compound & system & method & remark & result \\
\hline
Ru(CH3)F4(ads) → RuF4(ads) + CH3(ads) on Ru(0001) & - & optB88-vdW//rev-vdW-DF2 & the same calculation in rev-vdW-DF2 missed its lab check; further bonds break past the saddle & activation energy from the adsorbed reactant 0.29 eV \\
elementary step SiBr(CH$_{3}$)$_{3}$* + * → SiBr(CH$_{3}$)$_{2}$* + CH$_{3}$* on Mo(110) & - & optB88-vdW//rev-vdW-DF2 & the same calculation in rev-vdW-DF2 missed its lab check; the path may rise further; only an estimate, as no saddle converged; further bonds break past the saddle; the top lies below the separated reactants or products & activation energy from the adsorbed reactant 0.36 eV; E$_{a}$,app (from the gas-phase reactant) -0.52 eV \\
CHCH$_{2}$CH$_{2}$C(ads) → CCH$_{2}$CH$_{2}$C(ads) + H(ads) on the Ir(211) surface & - & r2SCAN+rVV10//rev-vdW-DF2 & the same calculation in rev-vdW-DF2 missed its lab check & activation energy from the adsorbed reactant 0.25 eV \\
splitting of CCHCHCHCCHCHC* into CHCHCHC* and CCHCHC* on the (111) face of rhodium with preadsorbed iodine at 3.0 × 10¹⁴ cm⁻² & 1.01 nm² of surface per periodic cell & RPBE//rev-vdW-DF2 & - & activation energy from the adsorbed reactant 0.92 eV; reverse activation barrier from the separately adsorbed products 1.30 eV; difference in gas-referenced transition-state energy between the covered and clean surfaces (covered − clean) 0.82 eV \\
*SiClCH3 → *CH3 + *SiCl on the Si-terminated (111) facet of CoSi2 & - & rev-vdW-DF2 & this method missed its lab check & activation energy from the adsorbed reactant 1.36 eV \\
splitting of adsorbed MoH$_{2}$ into adsorbed MoH and one hydrogen adatom on the silicon-terminated (10$\bar{1}$1) plane of hexagonal MoSi$_{2}$ & - & RPBE//rev-vdW-DF2 & the surface itself rearranges; an adsorbed atom has sunk below the surface; the barrier may be far too high, as the path may not begin at the reactant's lowest pose & activation energy from the adsorbed reactant 0.28 eV \\